DFT results

Compound; Case; Functional; Remark; Result
CH3CH2I* → CH3CHI* + H* on Mo(110) precovered with 10.7 O/nm²; supercell area of 1.12 nm²; rev-vdW-DF2; "this method missed its lab check on clean surfaces' barriers; the layer rearranges into a higher form than its reference, and a lower one may exist; an adsorbed state may be short-lived; the layer rearranges into a lower form than its reference; the layer has a lower arrangement that the search missed; further bonds break past the saddle"; activation energy of the reverse reaction from the separately adsorbed products 0.84 eV
reaction H2* → 2 H* on Si-terminated Mo3Si(110) precovered with 17.7 H per nm²; supercell area of 1.35 nm²; optB88-vdW//rev-vdW-DF2; "the same calculation in rev-vdW-DF2 missed its lab check on clean surfaces' barriers; the layer rearranges into a higher form than its reference, and a lower one may exist; an adsorbed state may be short-lived; the search may have missed a lower arrangement of the layer"; activation energy of the reverse reaction from the separately adsorbed products 0.39 eV
reaction CH3OH* → CH3* + OH* on Ir(111) precovered with 1.9 hfac per nm²; 1.61 nm² cell, hfac: hexafluoroacetylacetonate; r²SCAN+rVV10//rev-vdW-DF2; "the same calculation in rev-vdW-DF2 missed its lab check on clean surfaces' barriers; the layer rearranges into a higher form than its reference, and a lower one may exist"; activation energy of the reverse reaction from the separately adsorbed products 2.07 eV
O3* → O2* + O* on Rh(111) already carrying 9.9 × 10¹⁴ CO/cm²; supercell area of 1.01 nm²; r²SCAN+rVV10//rev-vdW-DF2; "the same calculation in rev-vdW-DF2 missed its lab check on clean surfaces' barriers; the slab's lower magnetic state isn't used"; "activation energy of the reverse reaction from the separately adsorbed products 2.15 eV; ETS − E(gas-phase reactant) -2.51 eV"
SiH3SiH2–H bond-breaking step Si2H6* → SiH3SiH2* + H* on Si-terminated CoSi2(111) with 3.6 CO nm⁻² preadsorbed; supercell area of 1.12 nm²; optB88-vdW//rev-vdW-DF2; "the same calculation in rev-vdW-DF2 missed its lab check on clean surfaces' barriers; an adsorbed state may be short-lived"; activation energy of the reverse reaction from the separately adsorbed products 1.07 eV
SiH3CH3* dissociation to SiH2CH3* and H* on the Co/Si-terminated CoSi(100) surface at a preadsorbed Co coverage of 20.5 nm⁻²; supercell area of 1.17 nm²; optB88-vdW//rev-vdW-DF2; "the same calculation in rev-vdW-DF2 missed its lab check on clean surfaces' barriers; an adsorbed state may be short-lived; only an estimate, as no saddle converged"; activation energy of the reverse reaction from the separately adsorbed products 0.73 eV
SiH3CH3* → CH3* + SiH3* step on Si-terminated tetragonal-phase MoSi2(112) at an F pre-coverage of 16.9 nm⁻²; supercell area of 1.24 nm²; r²SCAN+rVV10//rev-vdW-DF2; "the same calculation in rev-vdW-DF2 missed its lab check on clean surfaces' barriers; the surface itself rearranges; the layer rearranges into a higher form than its reference, and a lower one may exist; the layer has a lower arrangement that the search missed; may include a further rebuilding of the surface"; activation energy of the reverse reaction from the separately adsorbed products 2.79 eV
reaction CH4* → CH3* + H* on Si-terminated IrSi(011) (axes b < a < c) precovered with 8.9 CH3 per nm²; supercell area of 1.57 nm²; RPBE//rev-vdW-DF2; "the layer has a lower arrangement that the search missed; counts from the reactant's rearranged layer; the top may be too high, as its layer is in a higher form than the reactant's"; "activation energy of the reverse reaction from the separately adsorbed products 1.32 eV; ETS − E(gas-phase reactant) 2.76 eV; TS energy shift, covered minus clean surface, gas-referenced 1.40 eV"